Simulation summary

disordered RuO2 layer on Ru(0001), with 3.8 OH per nm² (a model of ruthenium's native oxide), tricarbonyl(trimethylenemethane)ruthenium adsorbed on a full inhibitor layer of butanethiol (bound by BuSH + OH* → C4H9S* + H2O; 3.8 per nm²), 1.57 nm² supercell / transition-state theory on optB88-vdW//r2SCAN+rVV10 (remark: not checked against measurements; its electronic state is in doubt; one patch of a glass that a learned potential made; with estimated vibrations) / Arrhenius activation energy of molecular desorption (250 °C) 0.68 eV / log10 of the rate constant of molecular desorption in s⁻¹ (150 °C) 9.4 / log10 of the rate constant of molecular desorption in s⁻¹ (250 °C) 11.0 / log10 of the rate constant of molecular desorption in s⁻¹ (350 °C) 12.0